Simulation summary

We ran HSE06 on the Σ49 (853)[-111] symmetric tilt grain boundary in diamond-cubic Si (remark: from thin grains and few k-points, so it can be tenths of an eV off; a lower structure may exist; may depend on the cell's size) and found that its theoretical energy gap Eg is 1.38 eV, its highest occupied level minus bulk valence band maximum is -0.09 eV and its lowest unoccupied level measured from the bulk CBM is 0.15 eV.
We ran r2SCAN on a Ga atom (bonded to 5 O; 3.49 Å from the defect) at interstitial H (charge -1; as H on metal; nearest metals Zn at 1.6 Å, Zn at 1.7 Å, In at 2.9 Å, In at 3.1 Å and Zn at 3.3 Å) in amorphous 2:1:3 indium-gallium-zinc oxide (remark: not checked against measurements; a learned potential made the glass; usually not the lowest form at this charge; without the cell's charged background, about 0.2 eV higher per unit of positive charge; with the core hole its sign may differ) and found that its initial-state Ga 1s core-level binding energy shift relative to the Ga average in the defect-free film is -0.25 eV and its defect-induced initial-state shift in the Ga 1s binding energy of the same atom is -0.16 eV.
When the aqueous cleavage of the Si-O bond of Si(CH3)-O at a corner of the cage Si4O6, whose other corners bear H (a cluster model of a low-k organosilicate) by OH⁻ (3 further explicit waters, etchant at 1 mol/L, associative path) is calculated with ωB97M-V/SMD//B3LYP-D4 (remark: this method missed its lab check), the Δ‡G at 25 °C (greatest increase from the reactants or any preceding local minimum) is 51.5 kJ mol⁻¹, the log10 k (Eyring, per bond, k in s⁻¹, 25 °C, 1 M etchant) is 3.8 and the log10 k_Eyring (second order, per bond, k in L mol⁻¹ s⁻¹, dilute limit, 25 °C) is 3.8.
When H interstitial defect in amorphous In2O3 (mean over sites) is calculated with HISS (remark: a learned potential made the glass; not checked against measurements; some of its traps are shallow in r2SCAN, and may ionise in a larger cell), the energy difference at charge -1 (hydroxyl next to two trapped electrons minus hydride) is -0.48 eV.
We ran HSE06 on r2SCAN+rVV10 geometries on monoclinic P21/c Hf0.5Zr0.5O2 doped with 6.25% Ge on the cation sites (clamped to the polar phase's (001) plane at +3% biaxial strain, in its own lowest orientation, one quasi-random Hf15Zr15Ge2O64 cell) (remark: not checked against measurements) and found that its theoretical energy gap (counting any defect levels) is 5.27 eV.
When surface-bound SiH3SiH on PtSi (011) in the b < a < c axis setting, Si-terminated is calculated with rev-vdW-DF2, the nearest-neighbor distance from adsorbate Si to surface Si is 2.46 angstrom, the d(Si_ads–Pt_surf), shortest is 2.52 angstrom, the maximum Si-H bond length within the adsorbate is 1.50 angstrom and the silicon–silicon bond length in the adsorbate is 2.36 angstrom.
When surface decomposition of Nb(CH3)2Cl* to Nb(CH3)2* + Cl* on the Si termination of NbSi2(10-12) is calculated with optB88-vdW//rev-vdW-DF2 (remark: the same calculation in rev-vdW-DF2 missed its lab check; the surface itself rearranges), the energy barrier for the surface reaction from the adsorbed initial state is 0.70 eV.
We ran HSE06 on r2SCAN geometries on the 24 In atoms in a-InGaZnO4 (defect-free, quenched sample 7) (remark: such values missed their lab check, which had only other elements; a learned potential made the glass) and found that its avg. ¹¹⁵In QCC magnitude (C_Q, all sites) is 213 MHz, its mean absolute ¹¹⁵In C_Q of the 12 InO5 sites is 194 MHz and its mean absolute ¹¹⁵In C_Q of the 10 InO6 sites is 232 MHz.
When the reaction SiMe3(NMe2) → SiMe3* + NMe2* (dissociative adsorption) on adsorbate-free Ge(100) reconstructed p(2×2) with buckled dimers (1.28 nm² cell) is calculated with HSE06-D3(BJ)//r2SCAN+rVV10 (remark: not checked against measurements), the adsorption energy of the reactant before it reacts (negative values mean binding) is -1.54 eV and the product energy referenced to the separated reactants is -1.62 eV.
We ran PW6B95-D3(BJ)//ωB97X-D3(BJ) on the homogeneous gas reaction in which Ir(CH2CHCH2)(CO)2 oxidatively adds H2 to afford IrH2(CH2CHCH2)(CO)2 (remark: the same calculation in ωB97M-V missed its lab check on transition metals' reaction enthalpies) and found that its reaction enthalpy ΔHr (298 K) is -20.4 kJ mol⁻¹.
We ran transition-state theory on HSE06-D3(BJ)//r2SCAN+rVV10 on MoO2Cl2 adsorbed on a full inhibitor layer of dichlorodimethylsilane (bound by SiMe2Cl2 + H* → SiC2H6Cl* + HCl; 2.8 per nm²), less one molecule per cell, on OH-terminated amorphous SiO2 (4.1 OH nm⁻²) (1.45 nm² cell, gas at 10 Pa) (remark: not checked against measurements; one patch of a glass that a learned potential made; the slab has a lower form; with estimated vibrations) and found that its log10 of the equilibrium site occupancy (fraction of sites) by the intact molecule at 400 °C, neglecting reactions is -7.5.
When an intermediate in the oxidative addition reaction Ni(CO)3 + HI → NiHI(CO)3 in the gas phase (singlet, with both the old and the new bonds) is calculated with ωB97M-V//ωB97X-D3(BJ) (remark: not checked against measurements), the enthalpy change from the free reactants at 298 K is -20.8 kJ mol⁻¹.